Computed values

* Ti2PtPdCu2Al2 (P-4m2): SevenNet-0 (machine-learned potential) (remark: doubtful: it relaxed to a cell whose proportions differ from the given one's by over 8%) energy of formation -0.65 eV per atom
* Ti3InB (Pm-3m): optPBE-vdW energy of formation -0.39 eV per atom
* V2Fe (Cmcm): LDA (remark: doubtful: it includes the strain energy of another functional's geometry) energy of formation -0.20 eV per atom
* FrCs3At4 (Im-3m): HSE energy of formation -1.78 eV per atom
* K4ZnBi2 (R-3m): GGA-PBEsol energy of formation -0.34 eV per atom
* ordered Cd0.8Zn0.2S0.8Se0.2 (R3m): PET-OMat-S (machine-learned potential) energy of formation -0.66 eV per atom
* Ba2MoO4 (I4/mmm): GGA-PBEsol energy of formation -2.56 eV per atom
* Zr2PdAl3 (R-3m): MACE-MPA-0 (machine-learned potential) energy of formation -0.70 eV per atom
* BeCdHg2Te4 (P-42m): PET-OMAD-S+D3(BJ) (machine-learned potential) energy of formation -0.14 eV per atom
* HgIn4As4Te (R3m): HSE energy of formation -0.33 eV per atom
* BaIrNiAu (R3m): r²SCAN+rVV10 energy of formation -0.12 eV per atom
* CsNbF3 (Pm-3m): GGA-PBEsol energy of formation -2.10 eV per atom
* YRu2Sb2 (I4/mmm): HSE energy of formation -0.61 eV per atom
* ZnAlPO (Pca21): r²SCAN energy of formation -1.23 eV per atom
* ordered Hf0.5Ti1.5N (Imma): HSE energy of formation -1.35 eV per atom
* CaPdAgZn (R3m): r²SCAN energy of formation -0.42 eV per atom
* Ba2Lu2O5 (Ima2): r²SCAN energy of formation -3.38 eV per atom
* NaSrGaF6 (P312): HSE energy of formation -3.28 eV per atom
* MgHg2ZnTe4 (Pmm2): r²SCAN+D3(BJ) energy of formation -0.46 eV per atom
* K3AuO2 (Ibam): r²SCAN energy of formation -1.12 eV per atom
* AgAuIn4 (P4/mmm): HSE (remark: doubtful: it includes the strain energy of another functional's geometry) energy of formation -0.15 eV per atom
* BaCaLa2Au (P4/mmm): optB88-vdW energy of formation -0.17 eV per atom
* CaCd2As2 (I4/mmm): MACE-MPA-0 (machine-learned potential) energy of formation -0.40 eV per atom
* LaFe2SiP (I4mm): HSE energy of formation -0.37 eV per atom